First-principles data

La2Mg12Pt7 in #174 by r²SCAN => resistivity times mean free path along worst axis 23.8 ×10⁻¹⁶ Ω m²
Co5Ni4Rh in P1 by r²SCAN => resistivity times mean free path along worst axis 10.7 ×10⁻¹⁶ Ω m², spin polarisation of current 67 %